Computed values

Calculations on the H-vacancy pair (H_{i}–V_{As}) in cubic GaAs (m = 0 μB (q = 0) and 1 μB (q = -1), metastable geometry for q = 0 and -1) with HISS (remark: one charge is never the lowest (negative U); such values missed their lab check) yield a vertical defect-to-conduction-band transition energy, initial charge -1 of 0.74 eV and an Eem^vert (h⁺ capture, initial q = -1) of 0.98 eV.
With HISS, we obtain for Y-site Sn (Sn_{Y}) in cubic Y2O3 [#206] (6-fold O-coordinated Y site, mean distance 2.28 Å, total magnetic moment 1 μB for q = -2 and 0 μB for q = -3) (remark: one charge is never the lowest (negative U); such values missed their lab check) a vertical defect-to-conduction-band transition energy, initial charge -3 of 1.38 eV.